Computed values

According to PET-MAD, by classical dynamics, antifluorite lithia (element: Li, temperature: 600, vacancies: 0) (remark: an upper limit) has a log10 D*(Li) at 600 K (value or upper limit, perfect crystal, universal-potential MD) of -8.28 cm²/s and a log ionic conductivity log₁₀ σ_Li at 600 K, or its upper bound, from universal-potential MD simulations of the ideal crystal of -2.89 S/cm.